Simulation summary

BaIn₂ [#74] by r2SCAN+rVV10 -> modulus of rigidity 26 GPa, tensile modulus 64 GPa
CdMgO₄Zn₂ [#121] by r²SCAN -> modulus of rigidity 35 GPa, tensile modulus 96 GPa
KNi₂Si [#59] by r²SCAN -> modulus of rigidity 20 GPa, tensile modulus 51 GPa
MnNa₂Se₂ [#72] by r²SCAN -> modulus of rigidity 14 GPa, tensile modulus 36 GPa